Calculations on the beryllium palladium selenide BePdSe₂ (P4₂/mmc, no. 131) with r²SCAN yield an E_f of -0.63 eV atom⁻¹.
With r²SCAN+rVV10, we obtain for a (103) slab of tantalum tungsten silicide TaWSi₄ (P4/mmm, no. 123) a surface formation energy of 2.61 J m-2.
With r²SCAN, we obtain for spinel LiTi₂O₄ a polarization-dependent reflectance difference (555 nm) of 0 points.
Calculations on Pt3S2 (Immm) with r²SCAN+rVV10 yield a magnetic moment of 0.00 μ_B/atom.
Calculations on ErOI (P4/nmm) (temperature: 300) with Boltzmann equation in r²SCAN+rVV10 yield an average lattice thermal conductivity at 300 K from the Boltzmann transport equation with r2SCAN of 6.27 W m⁻¹ K⁻¹, a smallest principal value of the lattice thermal conductivity tensor at 300 K from the Boltzmann transport equation with r²SCAN of 0.67 W m⁻¹ K⁻¹, a r2SCAN+rVV10 anisotropy ratio (max/min) of the lattice thermal conductivity at 300 K of 13.4, a r2SCAN+vdW average phonon linewidth-to-frequency ratio at 300 K of 1.6 % and an off-diagonal share of the lattice thermal conductivity at 300 K from r2SCAN Boltzmann transport of 2.00 %.
Calculations on Be₁₂SiB₆ (Pmm2, no. 25) with r²SCAN yield an a* minus b* in the CIE L*a*b* colour space of 14.
Calculations on ordered Ba₀.₅Ca₀.₅LaOF₃ (P4mm, no. 99) with r²SCAN yield a magnetic moment of 0.00 μ_B/atom.
With HSE06, we obtain for ilmenite-type MgSiO₃ a magnetic moment of 0.00 μ_B/atom.